Crystal  Case  Theory  dTS(Mo-C), breaking bond [Å]  abs(ν_imag) at the TS, rigid slab [cm-1]  net Bader charge of the adsorbate at the transition state [e]  ZPE difference between transition state and initial state [eV]
the reaction MoCp(CO)2(NO)* → MoCp(CO)(NO)* + CO* on Mo(321) precovered with 10.8 O per nm²  1.67 nm² cell  rev-vdW-DF2  2.79  234  -2.46  0.00